Computed values

GaN, lithium substitutional on gallium adjacent to lithium in an interstitial position (Li_Ga–Li_i), charge +1, spin 1, about Cs symmetry, nucleus: Ga with 4 N at 1.92 to 1.94 Å, 1.94 Å from the atom with the most spin, mean of 2 alike / PBEsol on HSE06 geometries (remark: the isotropic part lacks core polarization) / ⁶⁹Ga isotropic hyperfine coupling: -35.3 MHz / ⁶⁹Ga anisotropic hyperfine parameter b (A∥ = a + 2b): 1.07 MHz
beta-Ga2O3 [C2/m], Al on Ga's site next to Ti on Ga's site, charge 0, spin 1/2, on the Ga site with 6 O at a mean 2.00 Å and the Ga site with 6 O at a mean 2.00 Å, about C1 symmetry, nucleus: Ga with 4 O at 1.82 to 1.86 Å, 3.33 Å from the atom with the most spin / PBEsol on HSE06 geometries (remark: rough, as it's sensitive to the k-mesh; the isotropic part lacks core polarization) / ⁶⁹Ga isotropic hyperfine coupling: 16.2 MHz / ⁶⁹Ga anisotropic hyperfine parameter b (A∥ = a + 2b): 0.90 MHz
GaP, oxygen substitutional on phosphorus adjacent to a tellurium substitutional on phosphorus (O_P–Te_P), charge +1, spin 1/2, about C1 symmetry, nucleus: Ga with 3 P at 2.36 to 2.37 Å, with the most spin / PBEsol on HSE06 geometries (remark: this charge is never the stable one; the isotropic part lacks core polarization) / ⁶⁹Ga isotropic hyperfine coupling: 1192 MHz / ⁶⁹Ga anisotropic hyperfine parameter b (A∥ = a + 2b): 64.8 MHz
AsGa, gallium on the arsenic site adjacent to an arsenic vacancy (Ga_As–V_As), charge 0, spin 1/2, about C1 symmetry, nucleus: Ga with 3 As at 2.47 to 2.50 Å and 1 Ga at 2.58 Å, 2.58 Å from the atom with the most spin / r2SCAN on HSE06 geometries (remark: the isotropic part lacks core polarization; in a test radical the isotropic part was over 25% off the all-electron value) / ⁶⁹Ga isotropic hyperfine coupling: 445 MHz / ⁶⁹Ga anisotropic hyperfine parameter b (A∥ = a + 2b): 33.6 MHz
rutile O2Sn [P42/mnm], fluorine substitutional on oxygen adjacent to a gallium substitutional on tin (F_O–Ga_Sn), charge +1, spin 1/2, about Cs symmetry, nucleus: Ga with 5 O at 1.89 to 2.18 Å, part of the defect, 2.18 Å from the atom with the most spin / DFT-HSE06 (remark: the isotropic part lacks core polarization) / ⁶⁹Ga isotropic hyperfine coupling: -33.6 MHz / ⁶⁹Ga anisotropic hyperfine parameter b (A∥ = a + 2b): -0.93 MHz